| compound | space group | system | functional | remark | result |
|---|---|---|---|---|---|
| CdF2(111) | - | reaction Cd* + 2 F* + HNMe2(g) → Cd vacancy + CdF(NMe2)(g) + HF(g) at a top Cd atom (originally bonded to 7 F), 1.50 nm² cell | ωB97M-V//r²SCAN+rVV10 | r2SCAN+rVV10 missed its lab check on which materials etch | overall energy of reaction per atom etched 5.35 eV |
| a-InGaZnO4 (low density, 5.24 g/cc) | - | O atom (neighbours Zn at 2.01 Å (which has 4 O), In at 2.09 Å (5 O), In at 2.14 Å (6 O), Zn at 2.16 Å (3 O); 2.92 Å from the defect) at an O vacancy with one H 2.8 Å away (charge -1; as H on metal; the missing O was bonded to 2 Ga and 2 Zn; the metals nearest to the vacant site are Ga at 1.5 Å, Ga at 1.6 Å, Zn at 2.5 Å, Zn at 2.8 Å and Ga at 3.6 Å) | HSE06 on r²SCAN geometries | such values missed their lab check; a learned potential made the glass; metals trap two of the electrons, and in HSE06 such forms are almost never as stable as charge +1 | ¹⁷O C_Q 2.75 MHz; EFG asymmetry parameter η 0.78 |
| Cl2 on GaN(0001) with 75% of top Ga sites capped by OH and 25% by H2O | - | coverage 0.95 per nm², intact | r²SCAN+rVV10 | the slab has an unscreened polarization field; the surface is metastable, as it has a lower form | Bader net charge on the adsorbed molecule or its fragments -0.13 e; adsorption-induced vacuum level shift 0.41 eV |
| bare GaAs(110) | - | surface Ga atom (bonded to 3 As, and to F of the adsorbate; 0.2 Å below the adsorbate-free surface's top heavy atom) beside reacted XeF2 (split into Xe (with no bond to the surface), F (on Ga) and F (on As)), coverage 0.74 per nm² | r²SCAN+rVV10 | other products may be lower | length of the shortest gallium–arsenic bond 2.42 Å; length of the longest gallium–arsenic bond 2.55 Å; gallium–fluorine bond distance to the adsorbate 1.78 Å |
| otherwise clean InAs(110) | - | reaction CH3* + H* → CH4(g) (recombinative desorption) at two top atoms that face each other across a trough (In-CH3 and As-H), 1.57 nm² cell | r²SCAN+rVV10 | - | TS distance between the C and H atoms that become bonded 1.61 Å; d(In–C) at the TS (bond cleaved) 2.39 Å; d(As–H) at the TS (bond cleaved) 1.73 Å; νi(TS), lower bound 1122 cm^-1 |
| the reaction MoOCl4* → MoCl4* + O* on Mo(110) precovered with 7.1 CH3 per nm² | - | 1.12 nm² cell | optB88-vdW//rev-vdW-DF2 | the same calculation in rev-vdW-DF2 missed its lab check on clean surfaces' barriers; the barrier may be too high, as the path starts above the reactants' lowest state; the layer rearranges into a higher form than its reference, and a lower one may exist; any barrier to entering the layer is left out | Ea,app (from the gas-phase reactant) -2.14 eV |
| TaB2 | P6/mmm | Pt migration by the interstitial mechanism | RPBE on r²SCAN geometries | not checked against measurements | migration barrier within the (001) plane 4.32 eV; upper limit on the migration energy for diffusion in all three dimensions 5.01 eV; solution energy at the highest saddle point, relative to bulk Pt 10.48 eV; E_int − E_min, with E_int for the true interstitial and E_min for the lowest-energy form, on a host site 4.84 eV; Em for the direct interstitial mechanism, solute never residing on a host site 0.10 eV |
| o-HfO2 | Pca21, no. 29 | (Vac_O + Al_Hf) complex, charge 0, spin 1/2, on the O site with 4 Hf at a mean 2.18 Å, about C1 symmetry, nucleus: Al with 6 O at 1.91 to 2.12 Å, part of the defect, 3.77 Å from the atom with the most spin | PBEsol on HSE06 geometries | the electron may be partly the host's own; the isotropic part lacks core polarization | isotropic ²⁷Al HFCC -0.07 MHz; b(²⁷Al) = (A∥ − A_iso)/2 0.41 MHz |
| adsorbed CH3CHCH → adsorbed CH2CHCH + adsorbed H on η2-CuAl(001) with Al/Cu termination, lattice axes labelled so that b < c < a | - | - | optB88-vdW//rev-vdW-DF2 | the same calculation in rev-vdW-DF2 missed its lab check | barrier height from the adsorbed reactant to the transition state 1.11 eV |
| tetragonal P42/nmc HfO2 with Lu substituting 6.25% of the cation sites and charge-compensating vacancies on 1.56% of the O sites | - | clamped to the polar phase's (001) plane at -2% biaxial strain, in its own lowest orientation, one quasi-random Hf30Lu2O63 cell | r²SCAN+rVV10 | this method missed its lab check | mean static dielectric constant at fixed strain 38.3; ε⊥ at constant strain (4-fold axis in-plane) 50.3; lowest principal low-frequency permittivity at constant strain, electronic plus ionic 19.2; middle principal static relative permittivity at fixed strain 41.3; maximum principal static dielectric constant, strain-clamped 54.5 |
| gaseous Zr(NH2)4 | - | name: tetraamidozirconium | binary-encounter-Bethe (BEB) theory on G0W0 levels//ωB97X-D3(BJ) | not checked against measurements | peak electron-impact TICS 17.2 Å²; electron energy E_max at peak ionization cross section 74 eV |
| bare wurtzite ZnO(10-10) | - | ordered monolayer of the carboxylic acid C12H24O2 (R-COOH → RCOO* + H*, R = undecyl, H* on a surface anion), 2.98 molecules per nm², 1 per cell | rev-vdW-DF2 | this kind of calculation missed its lab check; such changes were mostly too negative | work function shift ΔΦ on coating (vacuum-level step, excluding band bending) -0.70 eV |